BaSr15 [P4/mmm] / hybrid DFT (HSE06) / DOS near EF (about ±0.4 eV): 1.036 states/eV per atom
Zr3Co4Ge2Si2 [Immm], neutral Zr vacancy (12-fold site), 33-atom cell / MS-B86bl / DOS near EF (about ±0.4 eV): 0.718 states/eV per atom
L12 CrNi3 / DFT (r2SCAN) / DOS near EF (about ±0.4 eV): 1.177 states/eV per atom / spin polarization around the Fermi energy: 64.89 % / maximum local spin moment: 2.792 Bohr magnetons
monoclinic HfTe3 (hafnium tritelluride) [P21/m, monoclinic], Sn replacing Hf (Sn_{Hf}), 12.5% Sn / rMS-RPBEl (remark: doubtful) / DOS near EF (about ±0.4 eV): 0.392 states/eV per atom
tetragonal YPt5As [P4/mmm, tetragonal] / r2SCAN+D3(BJ)+SOC / DOS near EF (about ±0.4 eV): 0.257 states/eV per atom
monoclinic Ta5Mo3 [C2/m, monoclinic], Ti replacing Ta (Ti_{Ta}) (site 3 of 3), 1 in 15 / BEEF-vdW / DOS near EF (about ±0.4 eV): 0.864 states/eV per atom
Zr4NbC5 [I4/mmm] / SG4 / DOS near EF (about ±0.4 eV): 0.225 states/eV per atom
AlB2-type yttrium disilicide, Re replacing Y (Re_{Y}), 25% Re / HISS / DOS near EF (about ±0.4 eV): 0.272 states/eV per atom
orthorhombic ZrTi2VN4 [F222, orthorhombic], neutral Zr-site vacancy (v_{Zr}), 32-atom cell / r2SCAN+rVV10 / DOS near EF (about ±0.4 eV): 0.314 states/eV per atom / net μ_spin per cell: 0.001 Bohr magnetons / maximum local spin moment: 1.655 Bohr magnetons
rhombohedral Sc2Fe3Ir [R-3m, rhombohedral] / hybrid DFT (HSE06) / DOS near EF (about ±0.4 eV): 0.293 states/eV per atom / spin polarization around the Fermi energy: -6.24 % / maximum local spin moment: 3.071 Bohr magnetons
orthorhombic ordered CdS0.6Se0.4 [Immm, orthorhombic] / MS-B86bl / DOS near EF (about ±0.4 eV): 0.177 states/eV per atom
trigonal Hf4ZrTiN6 [P3, trigonal], neutral Hf-site vacancy (V_{Hf}) (site 1 of 2), 36-atom cell / DFT-PBEsol / DOS near EF (about ±0.4 eV): 0.280 states/eV per atom
CsRbCd2Sb2 [P4mm], In substituting for Cd, 1 in 8 / DFT (r2SCAN) / DOS near EF (about ±0.4 eV): 0.077 states/eV per atom
tetragonal Ni8In2Bi [P4/mmm, tetragonal], neutral Ni-site vacancy (V_{Ni}) (site 3 of 3), 44-atom cell / DFT-PBEsol / DOS near EF (about ±0.4 eV): 1.062 states/eV per atom
CaZn2Ga3 [P6/mmm], Al substituting for Zn, 1 in 12 / DFT (r2SCAN) / DOS near EF (about ±0.4 eV): 0.319 states/eV per atom
rhombohedral Ag7In6 [R-3m, rhombohedral] / DFT (r2SCAN) (remark: doubtful) / DOS near EF (about ±0.4 eV): 0.337 states/eV per atom